Zr6AgIn5 [Cmmm]; r2SCAN meta-GGA; elastic constant (C44): 80.1 GPa; elastic constant (C55): 81.6 GPa; elastic constant (C66): 38.4 GPa